crystal  symmetry  system  method  remark  result
ordered Mg0.25Cd0.75Se0.75Te0.25  Pmm2  with the lattice vectors of MgPb3Se3Te  N12  doubtful: a control may not isolate what it is meant to, or may not be quite as described  density of states within about 0.2 eV of the Fermi level 0.087 states/eV per atom
CuFeBi  P4/nmm  -  r2SCAN  -  density of states within about 0.2 eV of the Fermi level 0.404 states/eV per atom; spin polarisation near the Fermi level -23.07 %; largest spin moment on one atom 2.955 μB; orbital moment of the most magnetic element 0.098 μB
Hf2Ti4NiSb  Pm  -  SCAN+rVV10  -  density of states within about 0.2 eV of the Fermi level 0.915 states/eV per atom
Ti2Ru2Co2ZnAl  P-4m2  -  WC  -  density of states within about 0.2 eV of the Fermi level 0.753 states/eV per atom
Sr3Ga2As4  C2/m  uniaxially strained by -0.5% along [010]  PBEsol  -  density of states within about 0.2 eV of the Fermi level 0.101 states/eV per atom; energy relative to the unstrained cell 0.181 meV/atom; uniaxial stress, positive in tension -0.366 GPa
Mn3FeAl4  P4/mmm  -  r2SCAN  -  density of states within about 0.2 eV of the Fermi level 0.581 states/eV per atom; spin polarisation near the Fermi level -41.87 %; largest spin moment on one atom 2.590 μB
Hf2VS2Se4  P3m1  -  rev-vdW-DF2  -  density of states within about 0.2 eV of the Fermi level 0.307 states/eV per atom; spin polarisation near the Fermi level 76.25 %; largest spin moment on one atom 1.218 μB
Sc4O  Cmce  +2.4% shear strain between [001] and [010]  r2SCAN  -  density of states within about 0.2 eV of the Fermi level 1.576 states/eV per atom; energy relative to the unstrained cell 1.220 meV/atom; shear stress 0.883 GPa
Hf6PdGa2  P-62m  -  AM05  -  density of states within about 0.2 eV of the Fermi level 0.903 states/eV per atom
La2Ir3CuZn4  P-4m2  -  r2SCAN  doubtful  density of states within about 0.2 eV of the Fermi level 0.365 states/eV per atom
Nb4ZrC4  I4/m  -  PBEsol  -  density of states within about 0.2 eV of the Fermi level 0.457 states/eV per atom
Pt2NiGa  P4/mmm  -  MS-B86bl  -  density of states within about 0.2 eV of the Fermi level 0.465 states/eV per atom; mean Fermi velocity 3.474 10⁵ m/s; spin polarisation near the Fermi level -40.89 %; largest spin moment on one atom 0.678 μB
Hf3WCo2Ge3  Amm2  on the lattice of Ti3WCo2Ge3  AM05  -  density of states within about 0.2 eV of the Fermi level 0.486 states/eV per atom
NbW5Mo  Fmm2  (010)-plane biaxial strain: +2%, cell clamped out of plane  r2SCAN  -  density of states within about 0.2 eV of the Fermi level 0.413 states/eV per atom; mean in-plane stress, positive in tension 11.98 GPa
ordered Ta0.8Nb0.2W  P4/mmm  -  r2SCAN  -  density of states within about 0.2 eV of the Fermi level 0.693 states/eV per atom
Sr4Ag3Sn  Pmm2  -  HLE17  -  density of states within about 0.2 eV of the Fermi level 0.699 states/eV per atom
RhZn2Ga  P21/m  +1% biaxial strain in the (001) plane  HLE17  -  density of states within about 0.2 eV of the Fermi level 0.360 states/eV per atom
NbNi3  Pmmn  -1% uniaxial strain along [100]  r2SCAN  -  density of states within about 0.2 eV of the Fermi level 0.619 states/eV per atom; energy relative to the unstrained cell 1.163 meV/atom; uniaxial stress, positive in tension -3.017 GPa
ordered MnSe0.75S0.25  P-43m  with the lattice vectors of Mg4Se3S  LDA  -  density of states within about 0.2 eV of the Fermi level 0.517 states/eV per atom; spin polarisation near the Fermi level -49.67 %; largest spin moment on one atom 4.151 μB
Y2NiAl4Ge2  I4/mmm  -  r2SCAN  -  density of states within about 0.2 eV of the Fermi level 0.323 states/eV per atom
CaRhCl6  R-3  -  LDA  -  density of states within about 0.2 eV of the Fermi level 0.780 states/eV per atom
ordered Ge0.9Sn0.1  I-4  ε_biax = -1.6% in the (001) plane  PBEsol  -  density of states within about 0.2 eV of the Fermi level 0.015 states/eV per atom; energy relative to the unstrained cell 4.685 meV/atom; mean in-plane stress, positive in tension -1.962 GPa
InBi2  P6/mmm  +1.6% strain along the [1-100] axis, no transverse cell relaxation  PBEsol  -  density of states within about 0.2 eV of the Fermi level 0.514 states/eV per atom; uniaxial stress, positive in tension 0.851 GPa
La3Cu2Ge4  C2/m  +2.4% strain along the [100] axis, no transverse cell relaxation  r2SCAN  -  density of states within about 0.2 eV of the Fermi level 0.430 states/eV per atom; energy relative to the unstrained cell 5.130 meV/atom; uniaxial stress, positive in tension 3.207 GPa
CrNiCo4Al2  R-3m  -  HSE06  -  density of states within about 0.2 eV of the Fermi level 0.391 states/eV per atom; spin polarisation near the Fermi level -16.56 %; largest spin moment on one atom 1.389 μB
Pb3SiC  Ima2  -  PBEsol  -  density of states within about 0.2 eV of the Fermi level 0.306 states/eV per atom
Co2Cu5Al  R-3m  -  PBEsol  -  density of states within about 0.2 eV of the Fermi level 0.631 states/eV per atom; spin polarisation near the Fermi level -44.74 %; largest spin moment on one atom 1.573 μB
TiRu6Al  Pmm2  -  MGGAC  -  density of states within about 0.2 eV of the Fermi level 0.889 states/eV per atom
FeCo8  I4/mmm  +2% uniaxial strain along [110], other dimensions held  PBEsol  -  density of states within about 0.2 eV of the Fermi level 1.059 states/eV per atom; spin polarisation near the Fermi level -70.09 %; largest spin moment on one atom 2.612 μB; energy relative to the unstrained cell 4.331 meV/atom; uniaxial stress, positive in tension 6.167 GPa
In3AuAl3Ge2  P-62m  -  LDA  doubtful  density of states within about 0.2 eV of the Fermi level 0.375 states/eV per atom
Ti5Mo4  P-3m1  -2.4% biaxial strain in the (10-10) plane  r2SCAN  -  density of states within about 0.2 eV of the Fermi level 1.077 states/eV per atom; mean in-plane stress, positive in tension -5.938 GPa
Hf6SnBi2  P-62m  -  AM05  -  density of states within about 0.2 eV of the Fermi level 0.422 states/eV per atom